Computed values

rev-vdW-DF2 run on (101) surface of α-cristobalite SiO2 with 4.9 Q³ silanols/nm², band of the bend of OH bonded to Si (mixed with the Si-O stretch of OH bonded to Si; 3 modes per cell) at the reacting site after the step O-H* + MoCl5 → O-MoCl4* + HCl, 1.6 nm² per periodic cell (remark: such values missed their lab check in r2SCAN+rVV10; the product may have lower forms) finished: intensity-weighted average harmonic wavenumber = 857 cm⁻¹
r2SCAN+rVV10 run on β-Si3N4(0001) surface terminated with 6.0 OH and 6.0 NH per nm², band of the O-H stretch of OH bonded to Si (one mode per cell) at the reacting site after the step O-H* + HfCl4 → O-HfCl3* + HCl, 1.5 nm² per periodic cell (remark: such values missed their lab check in r2SCAN+rVV10; the product may have lower forms) finished: wave number (harmonic) = 3807 cm⁻¹, Morse-corrected vibrational frequency = 3620 cm⁻¹, vibrational wavenumber in the harmonic approximation with hydrogen exchanged for deuterium = 2771 cm⁻¹
RPBE at r2SCAN's lattice run on silicon, defect pair of a substitutional B impurity and interstitial Cr, charge 0, C3v symmetry, local vibrational mode: the only one found about its light atoms (remark: further local modes may be missing) finished: harmonic vibrational frequency (64-site supercell, single k-point) = 680 cm⁻¹
PBEsol run on amorphous InGaZnO4 surface with 6.9 OH groups per nm², band of the wag of CH2 bonded to C and O (mixed with the umbrella of CH3 bonded to C; 3 modes per cell) at the reacting site after the step O-H* + Si(OEt)4 → O-Si(OEt)3* + EtOH, 1.2 nm² per periodic cell (remark: such values missed their lab check in r2SCAN+rVV10; one small patch, and a learned potential made the glass; the product may have lower forms) finished: intensity-weighted average harmonic wavenumber = 1345 cm⁻¹
rev-vdW-DF2 run on bare molybdenum (110) substrate, band of the symmetric Mo-C stretch of CH bonded to two C and two Mo (mixed with the skeletal bend at CH bonded to two C and two Mo; Mo-C stretch of CH bonded to two C and Mo; one mode per cell) at the reacting site before the step C5H5* + H* → CpH (earlier: CpH dissociates at a bond to H), 1.1 nm² per periodic cell (remark: such values missed their lab check in r2SCAN+rVV10) finished: wave number (harmonic) = 350 cm⁻¹
rev-vdW-DF2 run on hydroxyl-covered monoclinic HfO2(001) with 7.6 bridged OH groups per nm², band of the O-H stretch of hydrogen-bonded OH bonded to two Hf (the lower in wavenumber of 2 such; one mode per cell) at the reacting site before the step O-H* + O-HfCl3* → (O)2HfCl2* + HCl (earlier: HfCl4 binds at O-H and loses Cl as HCl; one surface proton had also moved), 1.1 nm² per periodic cell (remark: such values missed their lab check in r2SCAN+rVV10) finished: wave number (harmonic) = 3000 cm⁻¹
PBEsol run on α-Al2O3(0001) (hydroxylated, bridging OH: 15.3 nm⁻²), band of the O-H stretch of weakly hydrogen-bonded OH bonded to two Al (2 modes per cell) at the reacting site before the step O-H* + O-HfCl3* → (O)2HfCl2* + HCl (earlier: HfCl4 binds at O-H and loses Cl as HCl), 1.4 nm² per periodic cell (remark: such values missed their lab check in r2SCAN+rVV10) finished: intensity-weighted average harmonic wavenumber = 3554 cm⁻¹
rev-vdW-DF2 run on H-passivated Si0.5Ge0.5(100)-2×1 surface with one H atom per dimer atom, band of the C-H stretch of CH2 bonded to C and N (mixed with the symmetric C-H stretch of CH3 bonded to N; the lower in wavenumber of 2 such; 3 modes per cell) at the reacting site after the step Si-H* + Hf(NEtMe)4 → Si-Hf(NEtMe)3* + HNEtMe, 1.2 nm² per periodic cell (remark: one random arrangement of the alloy; the product may have lower forms) finished: intensity-weighted average harmonic wavenumber = 2868 cm⁻¹